With rVV10, we obtain for an atomically thin sheet of ZrF$_4$ (No. 68) (3L) a VBM depth below vacuum of 10.00 eV. Calculations on a neutral niobium-on-tantalum antisite defect (site 4 of 4) in Nb$_5$Ta$_8$ (No. 2) (26-atom supercell, Ta-rich conditions) with PBEsol yield a formation enthalpy of 0.00 eV. With PBEsol+DMFT, we obtain for a neutral vacant titanium site in Al$_2$CoIr$_2$MnTi$_2$ (No. 115) (32-atom supercell) a largest paramagnetic-state d-shell local moment at long times of 3.331 Bohr magnetons and a largest instantaneous d-electron local moment of 3.523 Bohr magnetons. Calculations on the (11-20) surface of FeIr2Pd (R-3m) (4.0 Å film) with PBEsol yield a γ$_{surf}$ of 2.83 J m-2. With r2SCAN, we obtain for RuCo$_3$Ni (No. 63) (remark: doubtful: it includes the strain energy of another functional's geometry) an energy of mixing ΔE$_{mix}$ (reference states: NiRu$_4$ and NiCo$_4$, both in space group I4/mmm) of 100.7 meV per atom. Calculations on GaPdEr (No. 62) with WC yield a net spin moment of 0.83 Bohr magnetons per atom. Calculations on a phosphorus-on-arsenic substitution in AlNa$_3$As$_2$ (No. 72) (sublattice concentration 1/16) with PET-OMat-S (machine-learned potential) yield a ΔE$_{sub}$ of -0.02 eV. Calculations on the (100) face of Al$_4$CoRu$_3$ (No. 139) (8.3 Å thick) with HSE06 yield a work function φ of 4.83 eV. With HISS, we obtain for Ga$_6$NiCo$_5$ (No. 65) a theoretical band gap of 0.00 eV. With r2SCAN, we obtain for a neutral vacant zirconium site (next to 3 C and 3 N) in Zr$_3$Hf$_2$C$_2$N$_3$ (No. 8) (30-atom supercell) an average nearest-neighbor outward relaxation at the defect site of 0.134 Å and a largest host-atom relaxation distance of 0.147 Å. Calculations on a barium-on-strontium substitution in AgLa$_2$Sr (No. 99) (sublattice concentration 1/8) with HSE06 yield an electronic DOS in a window of about ±0.4 eV centered on the Fermi energy of 1.025 states/eV per atom. Calculations on a hafnium-on-titanium substitution in Zn$_3$Ti$_3$N (No. 227) (sublattice concentration 1/12) with HSE06 yield an electronic DOS in a window of about ±0.4 eV centered on the Fermi energy of 0.505 states/eV per atom. Calculations on the (100) face of BaLi$_2$As$_2$ (No. 139) (6.7 Å thick) with HSE03 yield a VBM depth below vacuum of 2.77 eV. Calculations on Ni2BiSbO8 (Imm2) with vdW-DF-C09 (remark: doubtful: it includes the strain energy of another functional's geometry) yield a ΔH$_f$ of -0.96 eV/atom. With r2SCAN, we obtain for a neutral vacant strontium site in Zn$_4$Y$_3$Sr (No. 123) (32-atom supercell) a largest host-atom relaxation distance of 0.242 Å. With SG4, we obtain for a neutral tellurium self-interstitial in Zn$_3$Cd$_5$Se$_6$Te$_2$ (No. 160) (supercell size: 48 atoms, reference: pure elements) (remark: doubtful: it includes the strain energy of another functional's geometry) a formation enthalpy of 1.21 eV.